GW (G₀W₀@PBE) gives wurtzite AlN (+1% equibiaxial strain in (0001)) a computed band gap of 5.42 eV. Measurements on unstrained AlN (wurtzite, P63mc) find a band gap of 6.2 eV (298 K). PW91 gives NbTaP2 (P-6m2) (-3% uniaxial strain along [1-100]) a computed band gap of 0.00 eV. HSE06@PBE predicts that Be2CdN2 (P-3m1) has a computed band gap of 2.47 eV. PW91 predicts that CSi4 (Imma) has a computed band gap of 0.00 eV. In the lab, Si0.8C0.2 (alloy, amorphous) shows a band gap of 2.0 eV (film, plasma-deposited from SiH4 and C2H4). GGA-PBE predicts that YBiAl2O6 (R32) has a computed band gap of 2.64 eV. B3LYP predicts that wurtzite CdSe (P63mc) has a computed band gap of 1.64 eV. In experiments on it, the band gap is 1.7 eV (hexagonal). DFT-LDA predicts that ordered NiGa0.5Al0.5 (P4/mmm) (-1% equibiaxial strain in (110)) has a computed band gap of 0.00 eV. HSE06 hybrid DFT predicts that InO3Sc (C2/m) (cell parameters taken from InGaO3) has a computed band gap of 5.11 eV. TPSS gives ordered TaSnS3Te0.5Se0.5 (P3m1) a computed band gap of 0.00 eV. HSE06@PBE gives AgLiNbO6Ta (R3) a computed band gap of 4.52 eV. LAK gives ScLuAl2O6 (P21/c) a computed band gap of 3.86 eV. LAK gives FeNiPt (Imm2) a computed band gap of 0.00 eV.